Simulation summary

HP-clinoenstatite magnesium metasilicate, antisite Mg on the Si sublattice
functional: r2SCAN with HSE06 band edges
(2+/1+) CTL above the VBM: 0.28 eV
(2+/1+) CTL below the CBM: 6.36 eV
(1-/2-) CTL above the VBM: 3.01 eV
(1-/2-) CTL below the CBM: 3.63 eV

4H-carborundum, O replacing C neighboring O replacing C
functional: HSE06
remark: shallow levels aren't counted
lowest charge at which the defect is stable: -1 e